interstitial H in a non-crystalline In-Ga-Zn mixed oxide (In:Ga:Zn = 2:1:2 by moles of metal), 161-atom sample no. 5 by r²SCAN + transition-state theory (remark: a learned potential made the glass; the activation energy is too high, to judge by measurements) -> log10 of the defect diffusion coefficient in cm²/s for charge state +1 at 100 °C -20.8, log10 of the defect diffusion coefficient in cm²/s for charge state +1 at 200 °C -16.8, log10 of the defect diffusion coefficient in cm²/s for charge state +1 at 300 °C -14.1, log10 of the defect diffusion coefficient in cm²/s for charge state +1 at 400 °C -12.2
lithium- and zirconium-codoped wurtzite GaN, with 4.17% and 8.33% of cation sites occupied, respectively, stress-free, one quasi-random Ga42Zr4Li2N48 cell, lowest unconstrained path found for polarization reversal in 48 formula units by DFT-PBEsol (remark: not checked against measurements) -> barrier height for polarization switching 88.6 meV per formula unit
C at the bcc Mo Σ11 (113)[1-10] symmetric tilt boundary, one solute atom per 0.99 nm² by DFT (r2SCAN) (remark: not checked against measurements) -> free surface segregation energy E_seg (bulk Mo interstitial reference, most stable site on either fracture surface, exothermic negative) -2.41 eV
Br adatom on clean Rh(111), coverage 1.01 per nm² by r²SCAN+rVV10 -> adsorption-induced deformation energy of the surface 0.09 eV, interaction energy between the deformed adsorbate and the deformed surface -3.71 eV, nonlocal dispersion contribution to the adsorption energy -0.25 eV, zero-point energy change upon adsorption (ΔZPE) 0.02 eV, highest adsorbate harmonic frequency 222 1/cm
amorphous Al2O3 with 7.2×10¹⁴ OH/cm², reaction Mo(CO)6 → Mo(CO)5* + CO at a full inhibitor layer of methanesulfonic acid (bound by MeSO3H + OH* → CH3SO3* + H2O; 3.6 per nm²), 1.11 nm² cell, gas at 10 Pa by transition-state theory on r²SCAN+rVV10 (remark: not checked against measurements; an unconfirmed saddle; one patch of a glass that a learned potential made; the slab has a lower form; with estimated vibrations) -> lg(A/s⁻¹) for the forward reaction of the adsorbed reactant, T = 250 °C 13.5, decadic logarithm of the rate coefficient in s⁻¹ for reaction out of the adsorbed state at 250 °C -14.0
amorphous InGaZnO4 of low density (5.24 g/cm³), O atom (bonded to 2 Ga and 1 Zn; 3.22 Å from the defect) at an O vacancy (charge 0; the missing O was bonded to 1 Ga and 2 Zn; nearest metals Zn at 1.4 Å, Zn at 1.6 Å, Ga at 1.6 Å, Zn at 3.5 Å and Ga at 3.6 Å) by LAK on r²SCAN geometries (remark: such values missed their lab check; a learned potential made the glass) -> ¹⁷O QCC (C_Q) 3.35 MHz
interstitial H in a stack of orthorhombic Hf0.5Zr0.5O2 between TiN(111) electrodes, 2.6 Å inside the electrode from interface 1, 6.3×10¹³ per cm² by DFT (r2SCAN) (remark: one site in one model; far spins add noise; not checked against measurements) -> defect formation energy for electrons exchanged with the electrode Fermi level, with respect to H2 molecules 2.09 eV
h-BN (space group P63/mmc), interstitial Ti by DD-RSH-CAM (remark: a lower state may be missing; less sure for a partly filled d or f shell; this method missed its lab check) -> (2+/1+) defect level above the top of the valence band 2.54 eV, (2+/1+) defect level below the bottom of the conduction band 4.19 eV, (1+/0) defect level above the top of the valence band 4.94 eV, (1+/0) defect level below the bottom of the conduction band 1.79 eV, (0/1−) defect level above the top of the valence band 5.75 eV, (0/1−) defect level below the bottom of the conduction band 0.98 eV
gas-phase dissociation Hf(tBu)Cl3⁺ → Hf(tBu)Cl2 + Cl⁺ by ωB97M-V//ωB97X-D3(BJ) (remark: not checked against measurements) -> E_diss at 0 K 10.21 eV
isolated neutral Ta–Pt atom pair, lowest electronic state found, relative to the separate atoms by scalar-relativistic r²SCAN (remark: not checked against measurements) -> two-body interaction energy at 0.45 Å separation 7511.7 eV, two-body interaction energy at 0.5 Å separation 5283.1 eV, two-body interaction energy at 0.6 Å separation 2667.1 eV, two-body interaction energy at 0.7 Å separation 1453.5 eV, two-body interaction energy at 0.8 Å separation 826.7 eV, two-body interaction energy at 0.9 Å separation 483.1 eV
hexagonal carborundum (SiC) (space group P63mc), P_Si at the (0001) double Shockley stacking fault (2SSF) of type (6,2), 4H polytype, Zhdanov numbers counted towards the Si face, charge +1 by r²SCAN (VASP) -> QTAIM charge of P in the site adjacent to the fault plane 2.1 e, d_min(P–C) at the site closest to the fault plane 1.819 Å, off-center displacement of P at the site closest to the fault plane 0.00 Å, Bader charge of P far from the fault 2.2 e, distance from P to its nearest C neighbor in the bulk-like region far from the fault 1.817 Å, distance of the P atom from its ideal site in the bulk-like region far from the fault 0.00 Å
Ni(CH3CH(CH2)NCHCHNCH(CH3)CH3) adsorbed on Ni-terminated δ-Ni2Si(100) (axes b < a < c) by rev-vdW-DF2 (remark: this method missed its lab check) -> formation energy referenced to solid Ni and gas-phase CH4, NH3 and H2 6.52 eV
gaseous TeO(OH), name: hydroxooxotellurium by binary-encounter-Bethe (BEB) theory on Hartree-Fock orbitals with an ωB97M-V threshold (remark: not checked against measurements) -> Maxwell-averaged electron ionisation rate coefficient ⟨σv⟩ at T_e = 2 eV 2.1e-16 m³/s, Maxwell-averaged electron ionisation rate coefficient ⟨σv⟩ at T_e = 3 eV 1.5e-15 m³/s, Maxwell-averaged electron ionisation rate coefficient ⟨σv⟩ at T_e = 5 eV 9.4e-15 m³/s, Maxwell-averaged electron ionisation rate coefficient ⟨σv⟩ at T_e = 10 eV 4.8e-14 m³/s
ZrO2 in the tetragonal P42/nmc structure with Y replacing 3.12% of the cations and F replacing 1.56% of the anions, stress-free, one quasi-random Zr31YO63F cell by r²SCAN+rVV10 (remark: this method missed its lab check) -> energy relative to the polar o-phase (Pca2_1) 27.9 meV per formula unit
Ru (0001), bare, reaction Hf(MeCp)2Me(OMe) → C14H19HfO* + H* (by C-H scission; Hf(MeCp)2Me(OMe) = methoxo(methyl)bis(methylcyclopentadienyl)hafnium) at a full inhibitor layer of butanal (bound by butanal → C4H7O* + ½ H2; 3.8 per nm²), 1.57 nm² cell, gas at 10 Pa by transition-state theory on r²SCAN+rVV10 (remark: not checked against measurements; the inhibitors move aside, over an unknown barrier; with estimated vibrations) -> activation energy for reaction out of the adsorbed state from the Arrhenius equation at 250 °C 1.39 eV, lg(A/s⁻¹) for the forward reaction of the adsorbed reactant, T = 250 °C 10.5, decadic logarithm of the rate coefficient in s⁻¹ for reaction out of the adsorbed state at 250 °C -2.9, log10 of the reaction probability per impingement at T = 250 °C -14.6
an isolated pair of neutral Na and Lu atoms, lowest electronic state found by scalar-relativistic r²SCAN -> energy gap between the two lowest electronic configurations found at 0.25 Å 0.95 eV, energy gap between the two lowest electronic configurations found at 0.6 Å 0.98 eV, energy gap between the two lowest electronic configurations found at 0.7 Å 0.80 eV, energy gap between the two lowest electronic configurations found at 0.8 Å 0.60 eV, energy gap between the two lowest electronic configurations found at 0.9 Å 0.68 eV, energy gap between the two lowest electronic configurations found at 1 Å 0.67 eV
amorphous In-Ga oxide (In:Ga = 1:2), In atom (neighbours O at 2.04, 2.07, 2.07 and 2.13 Å; nearest metal Ga at 3.23 Å; 4.82 Å from the defect) at an O vacancy holding two H (charge +1; as two H on metals; the missing O was bonded to 1 In and 2 Ga; nearest metals Ga at 1.8 Å, In at 2.4 Å, In at 3.1 Å, Ga at 3.3 Å and Ga at 3.4 Å) by HSE06 on r²SCAN geometries (remark: a learned potential made the glass; this form is never the stable one in HSE06) -> s contribution to the local spin moment in the PAW sphere 0.001 electrons, atomic p spin population (PAW sphere) 0.001 electrons, l = 2 spin population in the atom's PAW augmentation sphere 0.000 electrons
Zn(iPr-amd)(C2H5) adsorbed on Co(0001), iPr-amd: N,N'-diisopropylacetamidinate by r²SCAN+rVV10//rev-vdW-DF2 (remark: the same calculation in rev-vdW-DF2 missed its lab check) -> energy of adsorption (negative = exothermic) -2.64 eV, formation energy referenced to solid Zn and gas-phase CH4, NH3 and H2 7.27 eV
gas-phase electron-impact dissociative ionization CrO2Cl2 + e⁻ → O⁺ + CrOCl2 + 2e⁻ by PBE0-D3(BJ)//ωB97X-D3(BJ) (remark: not checked against measurements; the double hybrid and the other functionals disagree) -> 0 K thermochemical threshold energy 17.37 eV
H/IrSi(011), Si-terminated, axes b < a < c, 1.57 nm² cell by RPBE//rev-vdW-DF2 (remark: not checked against measurements; lies above a mixture of thinner and denser layers in rev-vdW-DF2) -> average formation energy per adsorbed species at 2.5 per square nanometre, relative to H2 in the gas phase -0.33 eV
amorphous oxide of In and Ga in the atomic ratio 1:1, O atom (of those within 4 Å) whose 1s level changes most at an O vacancy (charge 0) by r²SCAN with half a core hole (remark: such values missed their lab check; a learned potential made the glass; some sites may ionize in a larger cell; some sites aren't minima in HSE06; some sites include a lasting rearrangement of the glass) -> arithmetic mean of the oxygen K-edge onsets of 16 sites (defined at 0.25 Mb, 1 eV spectral broadening, energy axis calibrated with the measured ZnO peak) 531.56 eV, lowest O K-edge XAS onset energy among 16 sites (at a cross section of 0.25 Mb, broadened by 1 eV, aligned to the experimental ZnO peak) 530.78 eV, highest O K-edge XAS onset energy among 16 sites (at a cross section of 0.25 Mb, broadened by 1 eV, aligned to the experimental ZnO peak) 533.45 eV, 1σ scatter of the O K-edge XAS onset over 16 sites 0.78 eV, site-averaged O K-edge XANES centroid (16 sites, range 528–548 eV, broadening 1 eV, aligned to the experimental ZnO peak) 538.65 eV, spectral centre of mass of the O K-edge absorption (528 to 548 eV, 1 eV smearing, calibrated using the measured peak of ZnO, minimum among 16 sites) 538.01 eV
adsorbed HF on Si-terminated Mo3Si(110) by RPBE//rev-vdW-DF2 (remark: the same calculation in rev-vdW-DF2 missed its lab check) -> energy of adsorption (negative = exothermic) -0.01 eV
gas-phase dissociation TaCl2(OEt)⁺ → TaCl(OEt)⁺ + Cl by ωB97M-V//ωB97X-D3(BJ) (remark: not checked against measurements; a ground state's spin is unsure) -> E_diss at 0 K 5.03 eV
SiFI* on mixed Ru/Si-terminated RuSi(110) (CsCl structure) by RPBE//rev-vdW-DF2 (remark: the same calculation in rev-vdW-DF2 missed its lab check) -> formation energy (gas-phase reference states: HF, SiH4, HI, H2) -2.24 eV
gaseous Ir(CO)3 by PBE0-D3(BJ) -> dipole moment of the molecule, μ 0.43 D, orbital energy of the HOMO -6.28 eV, calculated ε_LUMO − ε_HOMO 2.72 eV, E_ZPVE 63.7 kJ/mol, standard-state entropy at 298 K 375 J/(mol K), harmonic wavenumber of the strongest infrared band 2099 1/cm
amorphous In-Ga-Zn oxide (In:Ga:Zn = 4:1:1), Zn atom (with a share of the trapped electrons; neighbours O at 1.93, 1.94 and 2.15 Å; nearest metal In at 2.64 Å; 1.76 Å from the defect) at an O vacancy holding one H (charge -1; as H on metal; the missing O was bonded to 2 In, 1 Ga and 1 Zn; nearest metals Zn at 1.8 Å, In at 1.8 Å, Zn at 2.5 Å, In at 2.7 Å and In at 3.5 Å) by DFT (r2SCAN) (remark: not checked against measurements; a learned potential made the glass; it may ionize in a larger cell; metals trap two of the electrons, and in HSE06 such forms are almost never as stable as charge +1; without the cell's charged background, about 0.2 eV higher per unit of positive charge; with the core hole its sign may differ) -> Zn 1s XPS binding energy shift (initial-state approximation) referenced to the mean of all Zn sites in the defect-free film 0.55 eV, initial-state zinc 1s core-electron binding energy minus that of the same atom without the defect 0.20 eV
zinc blende gallium monoarsenide, nitrogen–vacancy complex (NAs–VGa), charge -1, spin 1, about Cs symmetry, nucleus: N with 3 Ga at 1.92 Å, part of the defect, 4.34 Å from the atom with the most spin by r²SCAN on HSE06 geometries (remark: in a test radical the isotropic part was over 25% off the all-electron value) -> ¹⁴N isotropic hyperfine coupling constant 0.83 MHz, axial part b of the ¹⁴N hyperfine interaction (A∥ = a_iso + 2b) 0.59 MHz
fluorinated monoclinic HfO2(-111), with 18.3 F per nm², surface Hf atom (bonded to 3 O and 4 F, and to O of the adsorbate; 2.1 Å below the adsorbate-free surface's top heavy atom) beside intact adsorbed MoO2Cl2, coverage 0.76 per nm² by PBEsol ΔSCF on r²SCAN+rVV10 geometries (remark: its lab check passed, but had no case like this; the surface is metastable, as it has a lower form; its calibration, in a metal, may not carry over; a bond of the surface opens; less sure for a transition metal in a compound) -> Hf 4f7/2 core-level binding energy (CLBE, from the surface's pre-adsorption vacuum level, aligned to one measured peak) 24.16 eV
lithium- and zirconium-codoped wurtzite GaN, with 2.08% and 4.17% of cation sites occupied, respectively, stress-free, one quasi-random Ga45Zr2LiN48 cell by DFT-PBEsol (remark: not checked against measurements) -> longitudinal bulk acoustic wave velocity along the c axis, open circuit 7.63 km/s
Zn(C2H5)F adsorbed on W(110) by detailed balance with unit sticking on RPBE//rev-vdW-DF2 (remark: the same calculation in rev-vdW-DF2 missed its lab check on binding energies; an adsorbate has partly split) -> log10 of the desorption rate constant in s⁻¹ at 200 °C 2.0, log10 of the desorption rate constant in s⁻¹ at 300 °C 4.4, log10 of the desorption rate constant in s⁻¹ at 400 °C 6.0
gaseous Cu(Me-amd), Me-amd: N,N'-dimethylacetamidinate by PBE0-D3(BJ) -> static dipole moment 0.30 D, E(HOMO) -5.13 eV, calculated HOMO–LUMO separation 3.56 eV, zero-point energy, E_ZPE 341.4 kJ/mol, S_m° (T = 298 K) 403 J/(mol K)
Si(110), with one H on each top Si atom versus amorphous SiO2 with 4.1 OH per nm², initial uptake of SiH3Cl with no inhibitor, precursor at 10 Pa by transition-state theory on ωB97M-V//r²SCAN+rVV10 (no better than guessing on published processes) (remark: r2SCAN+rVV10 missed its lab check on sticking probabilities; first steps on ideal surfaces, not a film's selectivity; one patch of a glass that a learned potential made; the limits are for a further step that takes 1 s or no time; the slab has a lower form; this approach missed its lab check on selectivity) -> lower limit of log10 of the uptake rate on H-terminated Si(110) over that on SiO2 (400 °C) -12.3, lower limit of log10 of the uptake rate on H-terminated Si(110) over that on SiO2 (500 °C) -10.6, lower limit of log10 of the uptake rate on H-terminated Si(110) over that on SiO2 (600 °C) -9.3, upper limit of log10 of the uptake rate on H-terminated Si(110) over that on SiO2 (400 °C) -9.1, upper limit of log10 of the uptake rate on H-terminated Si(110) over that on SiO2 (500 °C) -7.9, upper limit of log10 of the uptake rate on H-terminated Si(110) over that on SiO2 (600 °C) -6.9